| Compound | Symmetry | Theory | Result |
|---|---|---|---|
| InPd2Au | P4/mmm, No. 123 | LDA | volume 15.9 Å³ per atom |
| Ga2S2Se | Cc, No. 9 | HISS+SOC | volume 23.1 Å³ per atom |
| ZnAgHf | P-6m2, No. 187 | r²SCAN | electronic density of states near the Fermi level (within about 0.2 eV) 0.534 states/eV per atom; average band velocity magnitude at EF 5.093 10⁵ m/s; direction-averaged ωp 5.135 eV; intraband plasma energy for polarisation parallel to the basal plane 3.580 eV; c-axis Drude plasma frequency 7.313 eV; ρ0λ averaged over transport directions 11.26 10⁻¹⁶ Ω m² |
| Zr4SSe7 | P3m1, No. 156 | HSE06+D3(BJ) | calculated energy band gap 1.04 eV |